Calculated properties

* Fe₂Ni₃Mg₆O₁₂ (C2), transition: Curie: HSE06 fit to orders mean-field Curie temperature by the fit to orders in HSE06 260 K, Curie-Weiss temperature by the fit to orders in HSE06 -7 K